Computed values

zincblende BP in F4̄3m, Na-on-B substitution; DD-RSH-CAM (remark: not converged with the cell's size); zero-phonon energy for electron capture at a centre of charge +1: 1.37 eV; structural relaxation energy after a defect of charge +1 captures an electron: 0.10 eV; average phonon energy for electron capture in charge state +1: 68 meV; lower bound on the Huang–Rhys factor S for electron capture in charge state +1: 1.5; classical barrier height E_b for radiationless electron capture at defect charge +1: 3.98 eV; vertical emission energy for radiative electron capture by the +1 state: 1.27 eV
In_Ta in TaSi₂(101̄2) (Si-terminated, site depth 4.2 Å); BEEF-vdW on rescaled rev-vdW-DF2 geometries (remark: the same calculation in rev-vdW-DF2 missed its lab check on pure metals); substitution energy E_sub with InH₃ gas minus 3/2 H₂ as the In reservoir and solid Ta as the Ta reservoir: 2.62 eV
delta-ZnCl₂ (100), reaction Zn* + Cl* + CH3OH(g) → Zn(OCH3)* + HCl(g) at a top Zn atom (originally bonded to 4 Cl), 1.82 nm² supercell; RPBE//r2SCAN+rVV10 (remark: not checked against measurements); ligand uptake energy (negative = exothermic): 0.75 eV
α-cristobalite SiO2(101) with 2.4 OSiMe3 and 2.4 OH per nm², C atom (bonded to 2 H, C and Al; C-C 1.53 Å, C-Al 1.98 Å) of intact adsorbed AlEt3, coverage 0.61 per nm²; r2SCAN on r2SCAN+rVV10 geometries (remark: one of several forms of this termination); initial-state Bader charge of C (no core hole): -0.63 e; Bader charge on core-ionised C, counting the hole's positive charge: -1.32 e; adsorbate Bader electron gain in the core-hole state (overstates charge transfer): 0.11